Simulation summary

Q: What does DFT-PBE give for Pb$_\text{In}$ (next to 3 P and 1 Sb) in ordered InP$_{0.5}$Sb$_{0.5}$ [R3m] (1/14 substitution)?
A: The energy of substitution is 0.84 eV.

Q: What does DFT-r2SCAN give for Na$_\text{Sn}$ in Pb$_{2}$Se$_{2}$SnTe [C2/m] (1/5 substitution) (remark: doubtful)?
A: The energy of substitution is -1.44 eV.

Q: What does SevenNet-0+D3(BJ) (machine-learned potential) give for Sb$_\text{Te}$ in Ga$_{4}$S$_{2}$SeTe [P3m1] (1/4 substitution)?
A: The energy of substitution is 0.76 eV.

Task: estimate the DFT-PBE result for La$_\text{Zr}$ in HfO$_{8}$TiZr$_{2}$ [P-42m] (1/4 substitution) (remark: doubtful: it includes the strain energy of another functional's geometry).
Answer: energy of substitution 2.43 eV

Q: What does BLYP give for Hg substituting for Al in In2AlGaAs3Sb [Pm] (1 in 4) (remark: doubtful: it includes the strain energy of another functional's geometry)?
A: The energy of substitution is 1.52 eV.

Task: estimate the PET-OMAD-S (machine-learned potential) result for Mg$_\text{Ag}$ in Ag (elemental silver) [Fm-3m] (1/27 substitution).
Answer: energy of substitution -0.64 eV

Task: estimate the DFT-r2SCAN result for Mg$_\text{Si}$ (site 2 of 3) in ordered Si$_{0.5}$Sn$_{0.5}$ [Imm2] (1/15 substitution) (remark: doubtful).
Answer: energy of substitution 0.56 eV

Q: What does r2SCAN+D4 give for Se substituting for Te (next to 3 Sb) in InSbSTe2 [R3m] (1 in 14) (remark: doubtful: it includes the strain energy of another functional's geometry)?
A: The energy of substitution is -0.20 eV.

Q: What does PBE+D3(BJ) give for As$_\text{S}$ in ordered HfS$_{0.5}$Se$_{1.5}$ [P3m1] (1/4 substitution) (remark: doubtful)?
A: The energy of substitution is 2.55 eV.

Q: What does SevenNet-l3i5 (machine-learned potential) give for Ga$_\text{Li}$ in hcp metallic lithium (1/36 substitution)?
A: The energy of substitution is -0.81 eV.

Task: estimate the SevenNet-l3i5 (machine-learned potential) result for B substituting for Zn (site 3 of 3) in Hg3Zn3S5Se [P3m1] (1 in 9).
Answer: energy of substitution 2.28 eV

Q: What does r2SCAN+rVV10 give for Nb substituting for Ti (site 1 of 2) in HfZrTi2O8 [Imm2] (1 in 6) (remark: doubtful: it includes the strain energy of another functional's geometry)?
A: The energy of substitution is 2.20 eV.